WNi3Pt4 (I4/mmm) by r2SCAN meta-GGA → W 5d orbital occupancy per atom 4.8, barycentre of the filled part of the W 5d band referenced to the Fermi energy -4.11 eV, Ni 3d orbital occupancy per atom 8.8, barycentre of the filled part of the Ni 3d band referenced to the Fermi energy -1.83 eV, Pt 5d orbital occupancy per atom 8.9, barycentre of the filled part of the Pt 5d band referenced to the Fermi energy -4.20 eV
CaNi4Ag (F-43m) by r2SCAN meta-GGA → Ni 3d orbital occupancy per atom 8.9, barycentre of the filled part of the Ni 3d band referenced to the Fermi energy -1.61 eV, Ag 4d orbital occupancy per atom 9.9, barycentre of the filled part of the Ag 4d band referenced to the Fermi energy -4.76 eV
TiRhCuZn (F4̄3m, cubic) by r2SCAN meta-GGA → Ti 3d orbital occupancy per atom 2.9, barycentre of the filled part of the Ti 3d band referenced to the Fermi energy -2.31 eV, Rh 4d orbital occupancy per atom 8.5, barycentre of the filled part of the Rh 4d band referenced to the Fermi energy -2.93 eV, Cu 3d orbital occupancy per atom 9.7, barycentre of the filled part of the Cu 3d band referenced to the Fermi energy -3.56 eV
CsAcMo2O7 (P4/mmm) by r2SCAN+U → Mo 4d orbital occupancy per atom 3.5, VBM-referenced center of mass of the occupied Mo 4d partial DOS -5.13 eV, O 2p orbital occupancy per atom 4.8, VBM-referenced center of mass of the occupied O 2p partial DOS -4.01 eV
YPtZn (P6̄2m, hexagonal) by r2SCAN meta-GGA → Y 4d orbital occupancy per atom 2.2, barycentre of the filled part of the Y 4d band referenced to the Fermi energy -2.82 eV, Pt 5d orbital occupancy per atom 9.1, barycentre of the filled part of the Pt 5d band referenced to the Fermi energy -3.59 eV, Zn 3d orbital occupancy per atom 10, barycentre of the filled part of the Zn 3d band referenced to the Fermi energy -7.32 eV
GdSiBO₅ (P3₁, trigonal) by r2SCAN meta-GGA → B 2p orbital occupancy per atom 1.0, VBM-referenced center of mass of the occupied B 2p partial DOS -6.03 eV, O 2p orbital occupancy per atom 5.0, VBM-referenced center of mass of the occupied O 2p partial DOS -3.04 eV
Y₄CuTeSe₂ (P2/m, monoclinic) by r2SCAN+rVV10 → Y 4d orbital occupancy per atom 2.2, barycentre of the filled part of the Y 4d band referenced to the Fermi energy -2.73 eV, Cu 3d orbital occupancy per atom 9.7, barycentre of the filled part of the Cu 3d band referenced to the Fermi energy -3.15 eV, Te 5s orbital occupancy per atom 1.6, barycentre of the filled part of the Te 5s band referenced to the Fermi energy -12.66 eV
SrLa₅Sn₃ (P6₃/mcm, hexagonal) by r2SCAN meta-GGA → Sn 5p orbital occupancy per atom 3.1, barycentre of the filled part of the Sn 5p band referenced to the Fermi energy -1.89 eV
Na₂Ru(NO)(NO₂)₄(OH)·2H₂O (C2/m, monoclinic) by r2SCAN meta-GGA → O 2p orbital occupancy per atom 4.5, VBM-referenced center of mass of the occupied O 2p partial DOS -3.72 eV
Sc₂FeIn₈ (P4/mmm, tetragonal) by r2SCAN meta-GGA → Sc 3d orbital occupancy per atom 2.0, barycentre of the filled part of the Sc 3d band referenced to the Fermi energy -1.81 eV, Fe 3d orbital occupancy per atom 6.8, barycentre of the filled part of the Fe 3d band referenced to the Fermi energy -2.52 eV, In 5s orbital occupancy per atom 1.1, barycentre of the filled part of the In 5s band referenced to the Fermi energy -5.86 eV
tetragonal adamantane (C₁₀H₁₆) by r2SCAN+rVV10 → C 2p orbital occupancy per atom 3.2, VBM-referenced center of mass of the occupied C 2p partial DOS -3.70 eV, H 1s orbital occupancy per atom 0.8, VBM-referenced center of mass of the occupied H 1s partial DOS -3.97 eV
C₁₃H₁₄BrNO₂S₂ (P1̄, triclinic) by r2SCAN+rVV10 → C 2p orbital occupancy per atom 2.7, VBM-referenced center of mass of the occupied C 2p partial DOS -5.50 eV, H 1s orbital occupancy per atom 0.6, VBM-referenced center of mass of the occupied H 1s partial DOS -5.75 eV, O 2p orbital occupancy per atom 4.1, VBM-referenced center of mass of the occupied O 2p partial DOS -4.94 eV